BaMgO2 in P4/nmm; MS2 (remark: doubtful: it includes the strain energy of another functional's geometry); ΔHf -2.8 eV/atom
LaAg2Si2 in I4/mmm; PBEsol; ΔHf -0.5 eV/atom
HfAlN in P4/nmm; HSE06; ΔHf -1.0 eV/atom
FeRhO4 in I41md; HSE06; ΔHf -1.0 eV/atom
Ba2CuCd4Al3 in P-4m2; LAK (remark: doubtful: it includes the strain energy of another functional's geometry); ΔHf -0.1 eV/atom
LiZrRhSi in F-43m; HSE06; ΔHf -1.0 eV/atom
Rh2Ni12CuAg in Cmmm; PBEsol; ΔHf 0.1 eV/atom
CsGeBiI6 in P-31m; HSE06; ΔHf -0.7 eV/atom
Ti3MoIn2 in Cmmm; SevenNet-l3i5 (machine-learned potential) (remark: doubtful: it relaxed to a cell whose proportions differ from the given one's by over 8%); ΔHf -0.2 eV/atom
Rb2LaReN4 in I-4; PET-OMat-S (machine-learned potential) (remark: doubtful: it relaxed to a cell whose proportions differ from the given one's by over 8%); ΔHf -0.6 eV/atom
Ba2NiO2F2 in I4/mmm; RPA@r²SCAN; ΔHf -2.8 eV/atom
PtAuIn3 in P2/m; PET-OMat-S (machine-learned potential); ΔHf -0.3 eV/atom